Task: estimate the TM result for SiO2 (silica) [P6322, #182] (-1% uniaxial strain along [1-100]).
Answer: electron band mass 0.58 m₀
When SiO2 (amorphous) is measured, the electron mass is 0.5 m_e (film, tunnelling effective mass, thermally grown thin oxide, Fowler-Nordheim tunnelling).

Task: estimate the rev-vdW-DF2 result for ordered MoTe1.75Se0.25 [Cm, #8] (remark: doubtful).
Answer: electron band mass 0.53 m₀

Task: estimate the GGA-PBEsol result for C4H7BrINTe2 [Cc].
Answer: electron band mass 1.91 m₀

Task: estimate the r2SCAN meta-GGA result for Cd3O8Pb5 [Cm, #8].
Answer: electron band mass 1.20 m₀

Task: estimate the r2SCAN meta-GGA result for CdMgSSe [R3m, #160] (on the lattice of MgZnSSe).
Answer: electron band mass 0.20 m₀

Task: estimate the r²SCAN-L result for ordered Zn0.5Cd0.5Te [P-4m2, #115] (+3% uniaxial strain along [110], other dimensions held).
Answer: electron band mass 0.09 m₀

Q: What does r²SCAN+D3(BJ) give for C6H13ClN2 [Cmc21] (at 1 GPa) (remark: doubtful: two programs disagree under rVV10)?
A: The electron band mass is 1.18 m₀.

Q: What does GGA-PBEsol give for HgS2Te3Zn4 [Cm, #8] (-1.5% biaxial strain in the (001) plane)?
A: The electron band mass is 0.08 m₀.

Task: estimate the HSE06+D3 result for SiH8 [I-4m2] (at 0.5 GPa) (remark: doubtful).
Answer: electron band mass 0.77 m₀

Task: estimate the rVV10 result for C6H6S6 [P21/c, #14] (+2.4% uniaxial strain along [010]).
Answer: electron band mass 1.54 m₀

Q: What does HSE06+D3 give for C6H6Al2F2O4 [P-1, #2]?
A: The electron band mass is 1.32 m₀.

Task: estimate the HSE06 hybrid DFT result for RbSe4TlY2 [P-6m2, #187] (+1% biaxial strain in the (11-20) plane) (remark: doubtful).
Answer: electron band mass 0.71 m₀